{"formula": "diamond cubic Si", "sg": "Fd-3m", "case": "(B_Si + C_i) complex, most stable configuration of each charge state", "xc": "HSE06", "remark": "a charge isn't stable at this strain", "transition level above the valence band top at -2% biaxial strain in the (001) plane in the most favourable orientation (0/-1) [eV]": 0.914, "transition level above the valence band top at +2% biaxial strain in the (001) plane in the most favourable orientation (0/-1) [eV]": 0.862, "transition level above the valence band top at +1% strain under uniaxial stress along [110] in the most favourable orientation (0/-1) [eV]": 1.059}
{"formula": "zinc-blende GaP", "sg": "F-43m", "case": "(V_Ga + H_i) complex, most stable configuration of each charge state", "xc": "HSE06", "remark": "it may have changed its form; not checked against measurements", "transition level above the valence band top at -2% biaxial strain in the (001) plane in the most favourable orientation (0/-1) [eV]": 0.340}
{"formula": "zinc-blende InP", "sg": "F-43m", "case": "Li_In center, most stable configuration of each charge state", "xc": "HSE06", "remark": "it may have changed its form", "transition level above the valence band top at -2% biaxial strain in the (001) plane in the most favourable orientation (-1/-2) [eV]": 0.245}
{"formula": "zinc telluride (ZnTe)", "sg": "F-43m", "case": "H_i center, most stable configuration of each charge state", "xc": "HSE06", "remark": "it may have changed its form; not checked against measurements", "transition level above the valence band top at -2% biaxial strain in the (001) plane in the most favourable orientation (+1/-1) [eV]": 1.076}
{"formula": "zinc-blende AlAs", "sg": "F-43m", "case": "vacancy of Al, in its lowest form at each charge", "xc": "HSE06", "remark": "the spin is unsure; it may have changed its form; not checked against measurements", "transition level above the valence band top at -2% biaxial strain in the (001) plane in the most favourable orientation (0/-1) [eV]": 0.554}
{"formula": "zinc-blende GaAs", "sg": "F-43m", "case": "vacancy of Ga, in its lowest form at each charge", "xc": "HSE06", "remark": "it may have changed its form", "transition level above the valence band top at -2% biaxial strain in the (001) plane in the most favourable orientation (-1/-2) [eV]": 0.470}
{"formula": "diamond-cubic Ge", "sg": "Fd-3m", "case": "vacancy of Ge, in its lowest form at each charge", "xc": "HSE06", "remark": "the spin is unsure; a charge isn't stable at this strain", "transition level above the valence band top at -2% biaxial strain in the (001) plane in the most favourable orientation (0/-1) [eV]": 0.509}